DFT results

With rev-vdW-DF2, we obtain for SrPbTe2 (R-3m) a calculated density of 6.34 g/cm³ and a decomposition energy ΔEd (compound minus competing phases) of 25 meV per atom. With DFT-r2SCAN, we obtain for AgMnCl3 (Cmcm) a calculated density of 4.24 g/cm³, a decomposition energy ΔEd (compound minus competing phases) of 26 meV per atom and an E_coh per atom of 3.20 eV atom⁻¹. With r2SCAN+rVV10, we obtain for CsTc2Br9 (P-6m2) a calculated density of 4.04 g/cm³ and an E_coh per atom of 3.09 eV atom⁻¹. Calculations on CsAu(CN)2 (R-3m) with r2SCAN+rVV10 yield a calculated density of 4.48 g/cm³, a decomposition energy ΔEd (compound minus competing phases) of 163 meV per atom and an E_coh per atom of 5.04 eV atom⁻¹.